hafnium tin carbide MAX phase by optB88-vdW -> calculated energy band gap 0.0 eV